According to r²SCAN, InReZr₂ in Fm3̄m, no. 225 has a net magnetization of 0.00 μB per atom.
According to r²SCAN+rVV10, Ca₂Cl₆Sn in P3̄1m, no. 162 has a net magnetization of 0.00 μB per atom.